Calculated properties

Crystal  System  Method  Remark  Result
a 5-layer stack of InSe in AbbA BccB CaaC AbbA BccB stacking  sites lettered from the bottom, anions in capitals  rev-vdW-DF2  not checked against measurements  valence band maximum relative to the vacuum above -5.596 eV; conduction band minimum relative to the vacuum above -5.076 eV
Janus H-MoSTe monolayer (S-Mo-Te, Te facing up) on a single MoSe2 layer in AbA BaB registry  sites lettered from the bottom, anions in capitals, strained to a common lattice  LDA  not checked against measurements  valence band maximum relative to the vacuum above -3.894 eV; conduction band minimum relative to the vacuum above -3.552 eV
MoSe2 (bottom)/WSSe (top) bilayer with stacking sequence AbA CbC and Se-W-S planes in ascending order  sites lettered from the bottom, anions in capitals, strained to a common lattice  r²SCAN+rVV10  not checked against measurements  valence band maximum relative to the vacuum above (at Γ) -5.872 eV; share of the valence band maximum on layer 1 from the bottom 14 %; share of the valence band maximum on layer 2 from the bottom 86 %; conduction band minimum relative to the vacuum above (at 0.55 of the way from Γ to K) -4.528 eV; share of the conduction band minimum on layer 1 from the bottom 87 %; share of the conduction band minimum on layer 2 from the bottom 13 %
bilayer α-In2Se3 with AbBcA BaCcB stacking (tetrahedral sides facing away from each other)  at +1% biaxial strain, sites lettered from the bottom, anions in capitals  HSE06 on r²SCAN+rVV10 geometries  not checked against measurements  valence band maximum relative to the vacuum above (at 0.42 of the way from Γ to K) -5.562 eV; share of the valence band maximum on layer 1 from the bottom 51 %; share of the valence band maximum on layer 2 from the bottom 49 %; conduction band minimum relative to the vacuum above (at Γ) -4.247 eV; share of the conduction band minimum on layer 1 from the bottom 50 %; share of the conduction band minimum on layer 2 from the bottom 50 %